Computed values

| Formula | Space group | System | Functional | Remark | Result |
|---|---|---|---|---|---|
| Hf3MnP4 | P3m1 | - | SevenNet-l3i5 (machine-learned potential) | - | mean atomic volume 16.6 A^3/atom |
| Te4As3PCl4 | P3m1 | - | HSE06+D3 | - | mean atomic volume 26.4 A^3/atom |
| La2GaSi2 | P4/mbm | - | LDA (VWN) | doubtful: the k-mesh, or the interpolation on it, may be too coarse | near-Fermi-level density of states (DOS, window half-width ≈ 0.2 eV) 0.527 states/eV per atom |
| Ga2AlBN4 | R3m | - | rMS-RPBEl | - | hole effective mass (harmonic mean over directions) 0.532 m0 |
| WMoCoAl | F-43m | - | GGA-PBEsol | - | near-Fermi-level density of states (DOS, window half-width ≈ 0.2 eV) 0.343 states/eV per atom; average band velocity magnitude at E_F 2.571 10⁵ m/s; Voigt–Reuss–Hill shear modulus 96.55 GPa; VRH-averaged elastic modulus E 255.2 GPa; elastic constant C11 367.6 GPa; elastic constant C12 173.8 GPa |
| NbPt2Cu | Pmmm | - | DFT-LDA | - | near-Fermi-level density of states (DOS, window half-width ≈ 0.2 eV) 0.543 states/eV per atom; average band velocity magnitude at E_F 5.306 10⁵ m/s |
| Ca3Y2ScPt6 | C2 | - | BEEF-vdW | - | E_f -1.04 eV atom⁻¹ |
| ordered Si0.5Ge0.1Sn0.4 | R3m | - | GFN1-xTB (tight binding) | - | bulk modulus B 66 GPa |
| cubic perovskite BaMoO3 | Pm-3m | uniaxial strain ∥ [111]: -3%, transverse dimensions constant | PET-OMAD-S (machine-learned potential) | without LO-TO splitting | ω_max(Γ) 593 cm-1 |
| Ti6PtAl | Pm-3 | - | PET-MAD-S 1.6 (machine-learned potential) | - | bulk modulus B 123 GPa |
| NbWCN | Amm2 | - | AM05 | - | near-Fermi-level density of states (DOS, window half-width ≈ 0.2 eV) 0.130 states/eV per atom |
| CsK2BiF6 | R3 | - | GGA-PBEsol | without LO-TO splitting | ω_max(Γ) 414 cm-1 |
| NbPtSi | P4/nmm | - | GGA-PBEsol | - | lowest ω_opt(Γ) (< 0 if imaginary) 30.34 cm-1; phonon-limited basal-plane resistivity at 300 K 47.71 uOhm cm; phonon-limited resistivity along the c axis at 300 K 19.18 uOhm cm; electron-phonon interaction constant lambda 0.445; 300 K electron mean free path 5.134 nm |
| CuMg3Zn2 | Amm2 | on the lattice of AgMg3Zn2 | HSE | - | near-Fermi-level density of states (DOS, window half-width ≈ 0.2 eV) 0.234 states/eV per atom |
| VSi3C4 | Cm | - | MACE-MPA-0 (machine-learned potential) | - | bulk modulus B 188 GPa |
| SrCaAu2Ga2 | P-3m1 | - | LAK | doubtful: it includes the strain energy of another functional's geometry | E_f -0.70 eV atom⁻¹ |
| SrRuSi3 | I4mm | - | r²SCAN | - | mean atomic volume 18.1 A^3/atom |
| TlVBr6 | C2/m | - | GGA-PBEsol | - | E_f -0.82 eV atom⁻¹ |
| MnAlF5 | Immm | +2.4% biaxial strain in the (100) plane | mTASK | - | magnetization M 0.71 Bohr magnetons per atom |
| HfRu2Si | Fm-3m | - | PET-OMAD-S (machine-learned potential) | - | mean atomic volume 14.3 A^3/atom |
| YHfIrZn | F-43m | - | MACE-MPA-0 (machine-learned potential) | without LO-TO splitting | ω_max(Γ) 173 cm-1 |
| SrMg2H6 | P4/mmm | - | GGA-PBEsol | without LO-TO splitting | ω_max(Γ) 1739 cm-1 |
| Ca3CoC4 | C2/m | (100) in-plane biaxial strain of -1% | r²SCAN | - | lowest ω_opt(Γ) (< 0 if imaginary) 90.96 cm-1 |
| La3RuZn2 | P4/mmm | - | HSE | - | E_f -0.28 eV atom⁻¹ |